Simulation summary

When Co2Sr2O5 (P4/mmm, #123) (no spin) is calculated with LDA+U (remark: doubtful: it includes the strain energy of another functional's geometry), the energy difference ΔE relative to the calculation started from ferromagnetic (FM) order is 796.0 meV per Co atom.

We ran PW91+U on SnCoAg2O4 (C2/m, #12) (no spin) (remark: doubtful: it includes the strain energy of another functional's geometry) and found that its energy difference ΔE relative to the calculation started from ferromagnetic (FM) order is 1263 meV per Co atom.

When CoWGe (P-62m, #189) (spins alternating (0001) planes) is calculated with LDA (VWN) (remark: doubtful: it includes the strain energy of another functional's geometry), the energy difference ΔE relative to the calculation started from ferromagnetic (FM) order is -16.31 meV per Co atom.

When GaAlCo2Ag2O6 (Pmm2, #25) (no spin) is calculated with rev-vdW-DF2 (remark: doubtful: it includes the strain energy of another functional's geometry), the energy difference ΔE relative to the calculation started from ferromagnetic (FM) order is 279.3 meV per Co atom.